Calculated properties

## IrMnNiTa in Pmmm, no. 47
MACE-MPA-0 (machine-learned potential) results
Voigt–Reuss–Hill shear modulus: 111.8 GPa
Young's modulus (Voigt–Reuss–Hill average): 286.4 GPa
Poisson's ratio from the Hill-averaged bulk and shear moduli: 0.280
longitudinal acoustic velocity (polycrystalline average): 5.015 km/s
S-wave velocity of the polycrystalline material: 2.771 km/s
Debye temperature from elastic constants: 382.6 K

## Hg$_{2}$LiSe$_{4}$Tl in I$\bar{4}$2m, no. 121
PET-MAD-S 1.6 (machine-learned potential) results
Voigt–Reuss–Hill shear modulus: 12.60 GPa
Young's modulus (Voigt–Reuss–Hill average): 33.93 GPa
elastic tensor component C$_{11}$: 44.30 GPa
elastic tensor component C$_{12}$: 31.96 GPa
elastic tensor component C$_{13}$: 32.86 GPa
elastic tensor component C$_{33}$: 48.99 GPa

## Al$_{2}$C$_{4}$TaTi$_{5}$ in P$\bar{3}$m1, no. 164
MACE-MPA-0 (machine-learned potential) results
Voigt–Reuss–Hill shear modulus: 108.2 GPa
Young's modulus (Voigt–Reuss–Hill average): 262.0 GPa
elastic tensor component C$_{11}$: 367.6 GPa
elastic tensor component C$_{12}$: 117.9 GPa
elastic tensor component C$_{13}$: 65.01 GPa
elastic tensor component C$_{33}$: 200.8 GPa

## Co$_{4}$Mn$_{3}$Si in I4/mmm, no. 139
PET-OMat-S (machine-learned potential) results
Voigt–Reuss–Hill shear modulus: 101.6 GPa
Young's modulus (Voigt–Reuss–Hill average): 262.7 GPa
elastic tensor component C$_{11}$: 375.3 GPa
elastic tensor component C$_{12}$: 96.11 GPa
elastic tensor component C$_{13}$: 167.7 GPa
elastic tensor component C$_{33}$: 293.6 GPa

## CuHf$_{3}$Ni$_{2}$ in P4/mmm, no. 123
SevenNet-l3i5 (machine-learned potential) results
Voigt–Reuss–Hill shear modulus: 31.47 GPa
Young's modulus (Voigt–Reuss–Hill average): 88.45 GPa
elastic tensor component C$_{11}$: 196.6 GPa
elastic tensor component C$_{12}$: 134.8 GPa
elastic tensor component C$_{13}$: 138.6 GPa
elastic tensor component C$_{33}$: 185.5 GPa

## Mg$_{4}$SSe$_{2}$Te in P$\bar{4}$m2, no. 115
GGA-PBEsol results
Voigt–Reuss–Hill shear modulus: 14.11 GPa
Young's modulus (Voigt–Reuss–Hill average): 38.42 GPa
elastic tensor component C$_{11}$: 71.78 GPa
elastic tensor component C$_{12}$: 29.40 GPa
elastic tensor component C$_{13}$: 41.23 GPa

## KLiS in P4/nmm, no. 129
PET-OMAD-S (machine-learned potential) results
Voigt–Reuss–Hill shear modulus: 18.11 GPa
Young's modulus (Voigt–Reuss–Hill average): 44.96 GPa
elastic tensor component C$_{11}$: 55.12 GPa
elastic tensor component C$_{12}$: 14.15 GPa
elastic tensor component C$_{13}$: 19.63 GPa
elastic tensor component C$_{33}$: 44.39 GPa

## AlCaHSn in P3m1, no. 156
GGA-PBEsol results
Voigt–Reuss–Hill shear modulus: 30.95 GPa
Young's modulus (Voigt–Reuss–Hill average): 75.96 GPa
elastic tensor component C$_{11}$: 117.7 GPa
elastic tensor component C$_{12}$: 41.61 GPa
elastic tensor component C$_{13}$: 21.94 GPa

## AuCl$_{3}$Rb$_{4}$ in Cmmm, no. 65
MACE-MPA-0 (machine-learned potential) results
Voigt–Reuss–Hill shear modulus: 7.90 GPa
Young's modulus (Voigt–Reuss–Hill average): 20.20 GPa
Poisson's ratio from the Hill-averaged bulk and shear moduli: 0.278
longitudinal acoustic velocity (polycrystalline average): 2.722 km/s
S-wave velocity of the polycrystalline material: 1.509 km/s
Debye temperature from elastic constants: 148.1 K

## BaHfO$_{6}$PbZr in Cm, no. 8
MACE-MPA-0+D3(BJ) (machine-learned potential) results
Voigt–Reuss–Hill shear modulus: 37.39 GPa
Young's modulus (Voigt–Reuss–Hill average): 103.1 GPa
max. Γ phonon freq. (computed cell): 763.3 cm^-1
enthalpy of mixing ΔH$_{mix}$ from the Imm2 end members BaPbHf$_{2}$O$_{6}$ and BaPbZr$_{2}$O$_{6}$: 0.247 meV per atom
Poisson's ratio from the Hill-averaged bulk and shear moduli: 0.379
longitudinal acoustic velocity (polycrystalline average): 4.865 km/s

## InO$_{2}$P in R$\bar{3}$m, no. 166
SevenNet-l3i5 (machine-learned potential) results
remark: doubtful: it relaxed to a cell whose proportions differ from the given one's by over 8%
Voigt–Reuss–Hill shear modulus: 27.58 GPa
Young's modulus (Voigt–Reuss–Hill average): 76.08 GPa
elastic tensor component C$_{11}$: 109.2 GPa
elastic tensor component C$_{12}$: 65.33 GPa
elastic tensor component C$_{13}$: 112.5 GPa
elastic tensor component C$_{33}$: 339.1 GPa

## Ba$_{4}$ClSbTe$_{2}$ in I4/mmm, no. 139
PET-MAD-S 1.6 (machine-learned potential) results
Voigt–Reuss–Hill shear modulus: 17.57 GPa
Young's modulus (Voigt–Reuss–Hill average): 43.48 GPa
elastic tensor component C$_{11}$: 73.02 GPa
elastic tensor component C$_{12}$: 8.67 GPa
elastic tensor component C$_{13}$: 8.43 GPa
elastic tensor component C$_{33}$: 53.73 GPa

## AgAl$_{3}$Cu$_{2}$O$_{6}$ in C2/m, no. 12
r2SCAN meta-GGA results
Voigt–Reuss–Hill shear modulus: 80.40 GPa
Young's modulus (Voigt–Reuss–Hill average): 210.4 GPa
max. Γ phonon freq. (computed cell): 757.7 cm^-1
enthalpy of mixing ΔH$_{mix}$ from the R$\bar{3}$m end members CuAlO$_{2}$ and AgAlO$_{2}$: 14.18 meV per atom
Poisson's ratio from the Hill-averaged bulk and shear moduli: 0.308
longitudinal acoustic velocity (polycrystalline average): 7.225 km/s

## N$_{5}$Nb$_{4}$V in Amm2, no. 38
MACE-MPA-0 (machine-learned potential) results
Voigt–Reuss–Hill shear modulus: 150.2 GPa
Young's modulus (Voigt–Reuss–Hill average): 394.9 GPa
Poisson's ratio from the Hill-averaged bulk and shear moduli: 0.314
longitudinal acoustic velocity (polycrystalline average): 8.473 km/s
S-wave velocity of the polycrystalline material: 4.409 km/s
Debye temperature from elastic constants: 669.0 K

## AgAlBrCl$_{3}$ in P1, no. 1
GGA-PBEsol results
Voigt–Reuss–Hill shear modulus: 3.20 GPa
Young's modulus (Voigt–Reuss–Hill average): 8.14 GPa
Poisson's ratio from the Hill-averaged bulk and shear moduli: 0.272
longitudinal acoustic velocity (polycrystalline average): 1.831 km/s
S-wave velocity of the polycrystalline material: 1.024 km/s

## Mo$_{2}$WZr in Fm$\bar{3}$m, no. 225
MACE-MPA-0 (machine-learned potential) results
Voigt–Reuss–Hill shear modulus: 75.21 GPa
Young's modulus (Voigt–Reuss–Hill average): 206.0 GPa
elastic tensor component C$_{11}$: 452.3 GPa
elastic tensor component C$_{12}$: 168.7 GPa
elastic tensor component C$_{44}$: 47.77 GPa
Poisson's ratio from the Hill-averaged bulk and shear moduli: 0.370

## Mo$_{2}$PtRh in Pmmm, no. 47
PET-OMAD-S (machine-learned potential) results
Voigt–Reuss–Hill shear modulus: 152.3 GPa
Young's modulus (Voigt–Reuss–Hill average): 385.4 GPa
Poisson's ratio from the Hill-averaged bulk and shear moduli: 0.265
longitudinal acoustic velocity (polycrystalline average): 5.840 km/s
S-wave velocity of the polycrystalline material: 3.301 km/s
Debye temperature from elastic constants: 447.7 K

## Ag$_{2}$PbS$_{2}$ in P$\bar{3}$m1, no. 164
GGA-PBEsol results
Voigt–Reuss–Hill shear modulus: 21.65 GPa
Young's modulus (Voigt–Reuss–Hill average): 58.94 GPa
elastic tensor component C$_{11}$: 99.68 GPa
elastic tensor component C$_{12}$: 58.29 GPa
elastic tensor component C$_{13}$: 55.41 GPa

## AlAuO$_{2}$ in Pna2$_{1}$, no. 33
MACE-MPA-0 (machine-learned potential) results
Voigt–Reuss–Hill shear modulus: 32.73 GPa
Young's modulus (Voigt–Reuss–Hill average): 88.83 GPa
Poisson's ratio from the Hill-averaged bulk and shear moduli: 0.357
longitudinal acoustic velocity (polycrystalline average): 4.463 km/s
S-wave velocity of the polycrystalline material: 2.105 km/s
Debye temperature from elastic constants: 290.0 K

## CuGaSe$_{4}$Si in I$\bar{4}$, no. 82
PET-MAD-S 1.6 (machine-learned potential) results
Voigt–Reuss–Hill shear modulus: 26.01 GPa
Young's modulus (Voigt–Reuss–Hill average): 65.11 GPa
elastic tensor component C$_{11}$: 66.30 GPa
elastic tensor component C$_{12}$: 23.49 GPa
elastic tensor component C$_{13}$: 37.40 GPa
elastic tensor component C$_{33}$: 67.29 GPa

## wurtzite AsGa
GGA-PBEsol results
Voigt–Reuss–Hill shear modulus: 42.78 GPa
Young's modulus (Voigt–Reuss–Hill average): 106.5 GPa
elastic tensor component C$_{11}$: 132.6 GPa
elastic tensor component C$_{12}$: 45.13 GPa
elastic tensor component C$_{13}$: 29.00 GPa
lab value: AsGa (F-43m): Young's modulus = 117 GPa; AsGa (phase not stated): shear modulus = 46.6 GPa (isotropic average)

## Sn2PbZnSeTe3 in Amm2
GGA-PBEsol results
Voigt–Reuss–Hill shear modulus: 18.59 GPa
Young's modulus (Voigt–Reuss–Hill average): 47.06 GPa
max. Γ phonon freq. (computed cell): 153.4 cm^-1
enthalpy of mixing ΔH$_{mix}$ from the Amm2 end members Pb$_{3}$ZnSeTe$_{3}$ and Sn$_{3}$ZnSeTe$_{3}$: -3.430 meV per atom
Poisson's ratio from the Hill-averaged bulk and shear moduli: 0.266
longitudinal acoustic velocity (polycrystalline average): 2.922 km/s

## CdGaZr$_{6}$ in Pm$\bar{3}$, no. 200
SevenNet-l3i5 (machine-learned potential) results
Voigt–Reuss–Hill shear modulus: 21.87 GPa
Young's modulus (Voigt–Reuss–Hill average): 60.54 GPa
elastic tensor component C$_{11}$: 137.2 GPa
elastic tensor component C$_{12}$: 61.56 GPa
elastic tensor component C$_{44}$: 14.90 GPa
Poisson's ratio from the Hill-averaged bulk and shear moduli: 0.384

## Al$_{2}$In$_{3}$P$_{2}$Sb$_{3}$ in R3m, no. 160
GAM results
Voigt–Reuss–Hill shear modulus: 27.24 GPa
Young's modulus (Voigt–Reuss–Hill average): 67.71 GPa
elastic tensor component C$_{11}$: 82.90 GPa
elastic tensor component C$_{12}$: 26.25 GPa
elastic tensor component C$_{13}$: 20.70 GPa
elastic tensor component C$_{33}$: 94.29 GPa

## Mg$_{2}$S$_{7}$Zn$_{5}$ in R3m, no. 160
PET-OMat-S (machine-learned potential) results
Voigt–Reuss–Hill shear modulus: 28.48 GPa
Young's modulus (Voigt–Reuss–Hill average): 74.51 GPa
elastic tensor component C$_{11}$: 105.4 GPa
elastic tensor component C$_{12}$: 47.65 GPa
elastic tensor component C$_{13}$: 38.06 GPa
elastic tensor component C$_{33}$: 124.1 GPa

## SrTe$_{2}$ in I4/mcm, no. 140
PET-OMAD-S (machine-learned potential) results
Voigt–Reuss–Hill shear modulus: 24.11 GPa
Young's modulus (Voigt–Reuss–Hill average): 59.31 GPa
elastic tensor component C$_{11}$: 63.95 GPa
elastic tensor component C$_{12}$: 31.17 GPa
elastic tensor component C$_{13}$: 20.33 GPa
elastic tensor component C$_{33}$: 59.54 GPa

## S$_{3}$Se$_{2}$TeZn$_{6}$ in P$\bar{4}$m2, no. 115
GGA-PBEsol results
Voigt–Reuss–Hill shear modulus: 30.13 GPa
Young's modulus (Voigt–Reuss–Hill average): 78.76 GPa
elastic tensor component C$_{11}$: 118.0 GPa
elastic tensor component C$_{12}$: 32.07 GPa
elastic tensor component C$_{13}$: 55.10 GPa

## Al$_{5}$Mn in P$\bar{6}$2m, no. 189
vdW-DF3-opt1 results
Voigt–Reuss–Hill shear modulus: 62.20 GPa
Young's modulus (Voigt–Reuss–Hill average): 158.6 GPa
elastic tensor component C$_{11}$: 210.5 GPa
elastic tensor component C$_{12}$: 94.18 GPa
elastic tensor component C$_{13}$: 57.88 GPa
elastic tensor component C$_{33}$: 215.6 GPa

## ordered Sc$_{0.8}$Ga$_{0.2}$N in Immm, no. 71
SevenNet-0 (machine-learned potential) results
Voigt–Reuss–Hill shear modulus: 113.5 GPa
Young's modulus (Voigt–Reuss–Hill average): 287.7 GPa
Poisson's ratio from the Hill-averaged bulk and shear moduli: 0.268
longitudinal acoustic velocity (polycrystalline average): 8.659 km/s
S-wave velocity of the polycrystalline material: 4.877 km/s
Debye temperature from elastic constants: 723.7 K

## B$_{2}$Ti$_{2}$W in P4/mbm, no. 127
PET-MAD-S 1.6 (machine-learned potential) results
Voigt–Reuss–Hill shear modulus: 152.4 GPa
Young's modulus (Voigt–Reuss–Hill average): 367.1 GPa
elastic tensor component C$_{11}$: 425.8 GPa
elastic tensor component C$_{12}$: 100.3 GPa
elastic tensor component C$_{13}$: 110.5 GPa
elastic tensor component C$_{33}$: 368.5 GPa

## CsF$_{6}$RbTe in P3, no. 143
GGA-PBEsol results
Voigt–Reuss–Hill shear modulus: 8.71 GPa
Young's modulus (Voigt–Reuss–Hill average): 23.02 GPa
elastic tensor component C$_{11}$: 34.18 GPa
elastic tensor component C$_{12}$: 19.30 GPa
elastic tensor component C$_{13}$: 15.20 GPa

## HfPtGa in P-6m2
PET-OMat-S (machine-learned potential) results
Voigt–Reuss–Hill shear modulus: 45.78 GPa
Young's modulus (Voigt–Reuss–Hill average): 123.3 GPa
elastic tensor component C$_{11}$: 257.6 GPa
elastic tensor component C$_{12}$: 155.1 GPa
elastic tensor component C$_{13}$: 102.9 GPa
elastic tensor component C$_{33}$: 118.4 GPa